We ran r2SCAN+rVV10 on Im-3 IrAs3(110) on I-42d CuInSe2(110) and found that its work of separation is 1.33 J/m², its shortest distance across is 2.42 Å and its interface dipole is -0.545 eV.
We ran r2SCAN+rVV10 on Fm-3m HfN(100) on I4/m Ti4O5(100), fit 3 and found that its work of separation is 1.85 J/m², its shortest distance across is 2.06 Å and its contact potential is -0.604 eV.
When WSi₂(001) [I4/mmm] on a Ti₃Ge(100) [I4̄] substrate is calculated with r2SCAN+rVV10, the work of separation is 3.92 J/m², the shortest distance across is 2.37 Å and the contact potential is 0.683 eV.
When Rb₂CaH₄(001) [I4/mmm] on a Cu₂O(111) [Pn3̄m] substrate, coincidence cell 2 is calculated with r2SCAN+rVV10, the work of separation is 0.969 J/m², the shortest distance across is 1.53 Å and the interface dipole is -3.79 eV.
We ran r2SCAN+rVV10 on Sr₂TiO₄(110) [I4/mmm] on an AlF₃(011̄2) [R3̄c] substrate and found that its work of separation is 1.34 J/m², its shortest distance across is 1.80 Å and its interface dipole is -3.16 eV.
When AlInN₂(100) [Pmc2₁] [wurtzite (11-20)] on an InP(110) [F4̄3m] substrate is calculated with r2SCAN+rVV10, the work of separation is 1.39 J/m², the shortest distance across is 1.77 Å and the interface dipole is -0.876 eV.
When I4/mmm Sr2TiO4(110) on P-3m1 CaZn2As2(10-11) is calculated with r2SCAN+rVV10, the work of separation is 0.646 J/m², the shortest distance across is 1.98 Å and the interface dipole is -0.809 eV.
When 2L-SnO is calculated with r2SCAN+rVV10, the work of separation is 0.475 J/m², the shear stiffness is 71.6 GPa/nm and the gap between the layers' outermost nuclei is 2.49 Å.
We ran r2SCAN+rVV10 on HfO₂(100) [P4₂/nmc] on a CdCN₂(011̄2) [R3̄m] substrate and found that its work of separation is 1.77 J/m², its shortest distance across is 2.27 Å and its interface dipole is 0.253 eV.
We ran r2SCAN+rVV10 on TiSi₂(111) [Fddd] on a MgO(100) [Fm3̄m] substrate (remark: this method failed a lab check: work of separation) and found that its work of separation is 0.556 J/m².
We ran r2SCAN+rVV10 on ScAl₃(100) [Pm3̄m] on a MoN(101̄0) [P6₃mc] substrate and found that its work of separation is 3.50 J/m², its shortest distance across is 1.97 Å and its contact potential is -0.693 eV.
We ran r2SCAN+rVV10 on P63/mmc Nb2AlC(0001) on Fm-3m Cu(100), fit 4 and found that its work of separation is 4.25 J/m², its shortest distance across is 2.52 Å and its contact potential is 0.290 eV.